Computed values

compound & symmetry & case & theory & remark & result & expt. \\
\hline
orthorhombic MgSiO$_3$ & Pnma & (0 0 1) facet, 9.7 Å film & DFT-PBE & - & calculated band gap 3.37 eV & bulk MgSiO3 (enstatite, Pbca): band gap = 8.8 eV (300 K, normal-incidence specular reflectance) \\
Mo$_3$S$_4$Se$_2$ & - & neutral missing sulfur atom (site 2 of 4) in a sheet, 27-atom cell & HSE06@PBE & - & ionization energy 5.71 eV & - \\
monoclinic Li$_2$MnO$_3$ & - & substitutional fluorine impurity at the oxygen site (site 2 of 2), 1 in 18 & r2SCAN+rVV10 & - & net spin moment of the cell 1 μB; largest spin moment on one atom 3.161 μB & - \\
tetragonal RbCuHfN$_2$ & P-4m2 & - & DFT-HSE06 & - & calculated band gap 1.26 eV & - \\
rhombohedral ScLaBiAlO$_6$ & R3 & - & HSEsol & - & calculated band gap 4.15 eV & - \\
P & - & substitutional antimony in a sheet, under +0.8% of biaxial strain in its plane, 3.12% Sb & DFT-HSE06 & - & calculated widest gap near the Fermi level 1.639 eV; calculated gap between filled and empty levels 1.639 eV & - \\
rock-salt MgSe & Fm-3m & (001) surface, 10.9 Å film & DFT-PBEsol & - & surface energy 0.40 J/m² & - \\
cubic Cr$_4$MnVO$_8$ & F-43m & - & DFT-PBEsol & not the ground state & largest spin moment on one atom 4.135 μB; energy of mixing from Cr2VO4 and Cr2MnO4 in the Fd-3m structure 3.795 meV/atom & - \\